## cubic Ru2MnTi3O (Fd-3m)
a learned potential, on a structure that the potential relaxed and DFT didn't results
volume by a learned potential, on a structure that it relaxed and DFT didn't: 13.22 Å³ per atom
formation energy by a learned potential, on a structure that it relaxed and DFT didn't: -1.028 eV per atom
energy above rivals by a learned potential, on a structure that it relaxed and DFT didn't: 205 meV per atom